[HISS] oxygen-vacancy–sulfur complex near the interface of o-Hf0.5Zr0.5O2(100) grown on a-SiO2, 0.7 Å from interface 1, on the orthorhombic Hf0.5Zr0.5O2 side (remark: one site in one model; shallow levels aren't counted; the defect moves or rebonds away from this site; includes a wider rearrangement of the stack; a more oxidized form may be more stable): preferred charge state with E_F at the top of the valence band of orthorhombic Hf0.5Zr0.5O2 = 6 e, stable charge state (E_F at CBM of orthorhombic Hf0.5Zr0.5O2) = 0.00 e